Computed values

[HSE06 on r²SCAN geometries] a-InGaO (In:Ga = 1:1), Ga atom (bonded to 4 O; 3.71 Å from the defect) at an O vacancy (charge 0; the missing O was bonded to 2 In and 1 Ga; nearest metals Ga at 1.6 Å, In at 2.0 Å, In at 2.3 Å, In at 3.6 Å and In at 3.7 Å) (remark: such values missed their lab check; a learned potential made the glass; the sign means little, as η is near 1): ⁷¹Ga NMR quadrupolar coupling parameter C_Q = -19.4 MHz
[HSE06 on r²SCAN geometries] amorphous In-Ga oxide (In:Ga = 3:1), Ga atom (bonded to 4 O at 1.83 to 1.89 Å), defect-free, quenched sample 8 (remark: such values missed their lab check; a learned potential made the glass): ⁷¹Ga NMR quadrupolar coupling parameter C_Q = 25.8 MHz
[HSE06 on r²SCAN geometries] amorphous indium gallium zinc oxide with an atomic ratio of In:Ga:Zn = 2:1:3, Ga atom (bonded to 5 O; 3.26 Å from the defect) at two interstitial H from a split H2 (charge 0; as one H on metal and a hydroxyl; the metals nearest to either H are Zn at 1.7 Å, Zn at 1.8 Å, Zn at 2.2 Å, In at 2.6 Å and In at 2.8 Å) (remark: such values missed their lab check; a learned potential made the glass): ⁷¹Ga NMR quadrupolar coupling parameter C_Q = -10.4 MHz
[HSE06 on r²SCAN geometries] a-GaZnO (Ga:Zn = 1:2), Ga atom (bonded to 4 O; 2.60 Å from the defect) at an O vacancy (charge +2; the missing O was bonded to 2 Ga and 2 Zn; nearest metals Zn at 2.1 Å, Ga at 2.5 Å, Ga at 2.6 Å, Ga at 2.6 Å and Zn at 2.7 Å) (remark: such values missed their lab check; a learned potential made the glass): ⁷¹Ga NMR quadrupolar coupling parameter C_Q = 12.6 MHz
[HSE06 on r²SCAN geometries] amorphous InGaZnO4 with a low mass density of 5.53 g cm⁻³, Ga atom (bonded to 4 O; 3.96 Å from the defect) at an O vacancy holding two H (charge 0; as two H on metals; the missing O was bonded to 3 In and 1 Ga; nearest metals Ga at 1.9 Å, In at 2.3 Å, In at 2.4 Å, In at 2.8 Å and Zn at 3.3 Å) (remark: such values missed their lab check; a learned potential made the glass; includes a lasting rearrangement of the glass): ⁷¹Ga NMR quadrupolar coupling parameter C_Q = 11.3 MHz
[HSE06 on r²SCAN geometries] non-crystalline Ga2O3, Ga atom (bonded to 4 O; 3.11 Å from the defect) at interstitial H (charge +1; as a hydroxyl; nearest metals Ga at 2.4 Å, Ga at 2.7 Å, Ga at 3.1 Å, Ga at 3.3 Å and Ga at 3.3 Å) (remark: such values missed their lab check; a learned potential made the glass): ⁷¹Ga NMR quadrupolar coupling parameter C_Q = -22.3 MHz
[LAK on r²SCAN geometries] a-GaZnO (Ga:Zn = 2:1), Ga atom (neighbours O at 1.78, 1.87, 1.94 and 1.95 Å; nearest metal Ga at 2.84 Å; 3.63 Å from the defect) at an O vacancy (charge +2; the missing O was bonded to 3 Ga; nearest metals Ga at 2.3 Å, Ga at 2.4 Å, Ga at 2.7 Å, Zn at 2.9 Å and Ga at 3.1 Å) (remark: such values missed their lab check; a learned potential made the glass; includes a lasting rearrangement of the glass): ⁷¹Ga NMR quadrupolar coupling parameter C_Q = -29.2 MHz, η (EFG) = 0.73
[HSE06 on r²SCAN geometries] a-InGaO (In:Ga = 1:5), Ga atom (bonded to 4 O; 2.05 Å from the defect) at an O vacancy (charge 0; the missing O was bonded to 1 In and 2 Ga; nearest metals Ga at 1.6 Å, Ga at 2.1 Å, In at 2.2 Å, Ga at 3.0 Å and Ga at 3.3 Å) (remark: such values missed their lab check; a learned potential made the glass): ⁷¹Ga NMR quadrupolar coupling parameter C_Q = 17.3 MHz
[HSE06 on r²SCAN geometries] a-InGaO (In:Ga = 1:2), Ga atom (with a share of the trapped electrons; neighbours O at 1.87, 1.88 and 1.90 Å; nearest metal In at 2.51 Å; 2.92 Å from the defect) at an O vacancy holding one H (charge -1; as H on metal; the missing O was bonded to 3 Ga; nearest metals Ga at 1.6 Å, Ga at 2.1 Å, Ga at 2.9 Å, In at 3.1 Å and In at 3.4 Å) (remark: such values missed their lab check; a learned potential made the glass; metals trap two of the electrons, and in HSE06 such forms are almost never as stable as charge +1; includes a lasting rearrangement of the glass; the sign means little, as η is near 1): ⁷¹Ga NMR quadrupolar coupling parameter C_Q = 14.9 MHz, η (EFG) = 0.98
[LAK on r²SCAN geometries] amorphous indium gallium zinc oxide with an atomic ratio of In:Ga:Zn = 2:3:1, Ga atom (bonded to 4 O; 3.84 Å from the defect) at an O vacancy holding one H (charge -1; as H on metal; the missing O was bonded to 1 In and 2 Ga; nearest metals In at 1.8 Å, Ga at 1.8 Å, Ga at 2.4 Å, Zn at 2.8 Å and In at 2.9 Å) (remark: such values missed their lab check; a learned potential made the glass; metals trap two of the electrons, and in HSE06 such forms are almost never as stable as charge +1): ⁷¹Ga NMR quadrupolar coupling parameter C_Q = 9.2 MHz
[DFT-r2SCAN] amorphous Ga-Zn oxide (Ga:Zn = 1:5), Ga atom (bonded to 4 O; 3.25 Å from the defect) at an O vacancy (charge +2; the missing O was bonded to 1 Ga and 3 Zn; nearest metals Ga at 2.0 Å, Zn at 2.1 Å, Zn at 2.6 Å, Zn at 2.7 Å and Ga at 3.2 Å) (remark: such values missed their lab check; a learned potential made the glass): ⁷¹Ga NMR quadrupolar coupling parameter C_Q = 27.3 MHz, η (EFG) = 0.32
[HSE06 on r²SCAN geometries] a-GaZnO (Ga:Zn = 1:1), Ga atom (bonded to 4 O at 1.82 to 1.88 Å) (the 3rd highest in coupling of 3 such), defect-free, quenched sample 4 (remark: such values missed their lab check; a learned potential made the glass; the sign means little, as η is near 1): ⁷¹Ga NMR quadrupolar coupling parameter C_Q = 10.0 MHz
[DFT-r2SCAN] a-GaZnO (Ga:Zn = 5:1), Ga atom (bonded to 5 O at 1.88 to 2.04 Å), defect-free, quenched sample 7 (remark: such values missed their lab check; a learned potential made the glass; the sign means little, as η is near 1): ⁷¹Ga NMR quadrupolar coupling parameter C_Q = 29.0 MHz, η (EFG) = 0.96
[HSE06 on r²SCAN geometries] amorphous In-Ga-Zn oxide (In:Ga:Zn = 3:1:1), Ga atom (bonded to 5 O; 2.97 Å from the defect) at interstitial H (charge -1; as a hydroxyl; nearest metals Zn at 2.6 Å, In at 2.9 Å, In at 2.9 Å, Ga at 3.0 Å and In at 3.1 Å) (remark: such values missed their lab check; a learned potential made the glass; it may ionize in a larger cell; metals trap two of the electrons, and in HSE06 such forms are almost never as stable as charge +1): ⁷¹Ga NMR quadrupolar coupling parameter C_Q = 15.6 MHz
[DFT-r2SCAN] amorphous indium gallium zinc oxide with an atomic ratio of In:Ga:Zn = 3:2:1, Ga atom (bonded to 5 O; 3.81 Å from the defect) at interstitial H (charge -1; as H on metal; nearest metals Zn at 1.7 Å, In at 1.8 Å, In at 2.6 Å, In at 3.3 Å and Ga at 3.7 Å) (remark: such values missed their lab check; a learned potential made the glass; usually not the lowest form at this charge; the sign means little, as η is near 1): ⁷¹Ga NMR quadrupolar coupling parameter C_Q = -12.4 MHz, η (EFG) = 0.94
[HSE06 on r²SCAN geometries] amorphous indium gallium zinc oxide with an atomic ratio of In:Ga:Zn = 1:3:2, Ga atom (bonded to 4 O; 3.16 Å from the defect) at an O vacancy with one H 3.9 Å away (charge -1; as H on metal; the missing O was bonded to 1 Ga and 3 Zn; the metals nearest to the vacant site are Ga at 1.6 Å, Zn at 1.6 Å, Ga at 2.0 Å, Ga at 3.2 Å and Ga at 3.3 Å) (remark: such values missed their lab check; a learned potential made the glass; it may ionize in a larger cell; metals trap two of the electrons, and in HSE06 such forms are almost never as stable as charge +1; the sign means little, as η is near 1): ⁷¹Ga NMR quadrupolar coupling parameter C_Q = -10.2 MHz
[HSE06 on r²SCAN geometries] amorphous In-Ga-Zn oxide (In:Ga:Zn = 1:4:1), Ga atom (bonded to 5 O at 1.83 to 2.18 Å), defect-free, quenched sample 7 (remark: such values missed their lab check; a learned potential made the glass): ⁷¹Ga NMR quadrupolar coupling parameter C_Q = -33.2 MHz
[DFT-r2SCAN] amorphous indium gallium zinc oxide with an atomic ratio of In:Ga:Zn = 2:1:1, Ga atom (bonded to 4 O; to 5 O without the defect; 2.66 Å from the defect) at an O vacancy holding two H (charge +2; as one H on metal and a hydroxyl; the missing O was bonded to 1 In, 2 Ga and 1 Zn; nearest metals Ga at 1.7 Å, Zn at 2.0 Å, In at 2.2 Å, Ga at 2.9 Å and In at 3.8 Å) (remark: such values missed their lab check; a learned potential made the glass): ⁷¹Ga NMR quadrupolar coupling parameter C_Q = -28.7 MHz, η (EFG) = 0.53
[LAK on r²SCAN geometries] amorphous indium gallium zinc oxide with an atomic ratio of In:Ga:Zn = 1:2:1, Ga atom (bonded to 4 O; 2.37 Å from the defect) at interstitial H (charge -1; as a hydroxyl; nearest metals Ga at 2.4 Å, Ga at 2.5 Å, In at 3.1 Å, Ga at 3.3 Å and Ga at 3.3 Å) (remark: such values missed their lab check; a learned potential made the glass; metals trap two of the electrons, and in HSE06 such forms are almost never as stable as charge +1; includes a lasting rearrangement of the glass): ⁷¹Ga NMR quadrupolar coupling parameter C_Q = -8.7 MHz
[LAK on r²SCAN geometries] amorphous indium gallium zinc oxide with an atomic ratio of In:Ga:Zn = 1:1:2, Ga atom (bonded to 4 O; 3.25 Å from the defect) at an O vacancy holding one H (charge +1; as H on metal; the missing O was bonded to 2 In and 2 Zn; nearest metals Zn at 1.7 Å, In at 2.2 Å, In at 2.5 Å, Zn at 2.7 Å and Ga at 3.2 Å) (remark: such values missed their lab check; a learned potential made the glass): ⁷¹Ga NMR quadrupolar coupling parameter C_Q = 15.0 MHz
[HSE06 on r²SCAN geometries] amorphous In-Ga oxide (In:Ga = 2:1), Ga atom (bonded to 4 O at 1.82 to 1.89 Å), defect-free, quenched sample 7 (remark: such values missed their lab check; a learned potential made the glass): ⁷¹Ga NMR quadrupolar coupling parameter C_Q = 14.9 MHz